Formula	Symmetry	System	Method	Remark	Result
4H-silicon carbide	-	Nb replacing Si, 4H, charge -1, S = 1, quasi-cubic Si site, approx. C_3v symmetry	DD-PBE0 on HSE06 geometries	-	total spin-up minus spin-down population of the C atoms 0.38 electrons; total spin-up minus spin-down population of the Nb atoms 1.23 electrons; total spin-up minus spin-down population of the Si atoms 0.39 electrons
carbon (C)	Fd-3m	Zn on a lattice site, q = 0, S = 1, near-C2v point group	DD-PBE0 on HSE06 geometries	-	total spin-up minus spin-down population of the C atoms 1.75 electrons; total spin-up minus spin-down population of the Zn atoms 0.25 electrons
baddeleyite-type hafnia	-	complex formed by C replacing O and Sc replacing Hf, q = +1, S = 1, 3-coordinate O site, mean O–Hf distance 2.08 Å, near-C1 symmetry	r2SCAN on HSE06 geometries	the ground state is unsure	total spin-up minus spin-down population of the C atoms 1.20 electrons; total spin-up minus spin-down population of the Hf atoms 0.17 electrons; total spin-up minus spin-down population of the O atoms 0.52 electrons; total spin-up minus spin-down population of the Sc atoms 0.10 electrons